We ran r2SCAN+rVV10 on the band of the bend of OH bonded to Si (mixed with the Si-O stretch of OH bonded to Si; motion of the slab's own bonds; the lower in wavenumber of 2 such; 2 modes per cell) at the reacting site before the step O-Hf(C5H5)(OH)2* + H2O → O-Hf(OH)3* + CpH (earlier: HfCp(NMe2)3 binds at O-H and loses NMe2 as HNMe2, then H2O replaces the grafted group's NMe2 with OH, releasing HNMe2 (twice)) on alpha-cristobalite SiO₂ (101) surface carrying 4.9 × 10¹⁴ single silanols/cm² (cell area 1.6 nm²) and found that its relative contribution of the named vibration to the band is 59 %.